Simulation summary

Calculations on NbVTcRu (F-43m) with PBEsol yield a volume of 14.4 Å³ per atom.
With r2SCANh, we obtain for Al2MgGeAs4 (I-4) a calculated least direct gap of 1.54 eV, a calculated band gap with spin-orbit coupling of 1.31 eV, a density of 3.97 g/cm³ and an energy above competing phases of 32 meV/atom.
With r2SCAN with the coupling to phonons, we obtain for Sc2Os3Al (P63/mmc) a Sommerfeld coefficient γ in r2SCAN of 22.71 mJ/(mol K²).
Calculations on ordered Mg2.75Hg0.25As2 (C2) with HSE06 yield a calculated least direct gap of 1.71 eV.